Calculated properties

formula, space group, system, functional, remark, result
ScAuSnS4, Imma, -, DFT-r2SCAN, -, θ_D from the mean sound velocity 258.4 K
PdZn2F6, P-31m, -, WC, "doubtful: a missing or small moment may come from starting with too little spin, or none", D(E) averaged from about 0.4 eV below to about 0.4 eV above E_F 0.563 states/eV per atom
Ba6Sr8Ca, R-3, "(0001) surface, 8.5 Å film", DFT-HSE06, -, calculated E_g 0.00 eV
HgAl2SnO6, R-3, -, DFT-r2SCAN, -, m_h* (harmonic average over directions) 2.350 mₑ; elastic tensor component C11 311.0 GPa; elastic tensor component C12 99.14 GPa; elastic tensor component C13 54.13 GPa; elastic tensor component C33 188.4 GPa; elastic tensor component C44 -1.55 GPa
YIr4Ge6, I-42m, "neutral H interstitial, 33-atom cell, from the pure elements", DFT-PBEsol, -, E_form 0.76 eV
NbRhCu4, F-43m, "Hf atom occupying a Nb lattice site (Hf_Nb), 1 in 4", DFT-PBEsol, -, D(E) averaged from about 0.4 eV below to about 0.4 eV above E_F 0.450 states/eV per atom
Cd2HgSSe2 (11-20) surface, P3m1, 6.4 Å film, TASK, -, E_vac − E_CBM 3.57 eV
Bi2SbGaTe6, Pm, "freestanding sheet, 2 layers", DFT (LDA), doubtful, E_vac − E_CBM 4.92 eV
WTiMo2S8, P3m1, "Nb atom occupying a Mo lattice site (Nb_Mo) (site 1 of 2), 1 in 6", r2SCAN-L, -, D(E) averaged from about 0.4 eV below to about 0.4 eV above E_F 0.233 states/eV per atom
In8Bi4SeS3, C222, -, DFT-r2SCAN, doubtful: the cell and its end members may not have kept one structure, mixing energy relative to In2BiSe and In2BiS in the I41/amd structure 1.478 meV per atom
LiEuO2 (100) surface, Pnma, 16.9 Å film, DFT-HSE06, -, net spin moment 1.50 μB/atom
Ba9SrCa2, P4/mmm, "neutral C interstitial defect (C_i), 24-atom cell, from the pure elements", DFT-r2SCAN, -, E_form 1.59 eV